* Li2ReCl6, neutral Re monovacancy (V_Re) in a sheet, 36-atom supercell, elemental reference states: PET-OMat-S (machine-learned potential) formation energy E_f 5.96 eV
* monoclinic SnGeSi (space group C2/m), (100) surface plane, 12.4 Å slab, dangling bonds saturated with H: MACE-MPA-0+D3(BJ) (machine-learned potential) E_surf with the bulk solid and H2 molecules as reference states 0.375 J m-2
* Ti (space group P6/mmm), (10-10) surface, 16.7 Å film: DFT-PBE DOS within ~0.2 eV of E_F 1.284 states/eV per atom
* trigonal Pt4AlTlP3I3 (space group P3m1): DFT-PBEsol ρ 9.587 g/cm3, average nearest-neighbor distance 2.514 Å, lattice constant a 7.330 Å, avg. distance from Tl to its 3 NNs 2.895 Å, avg. distance from Al to its 3 NNs 2.517 Å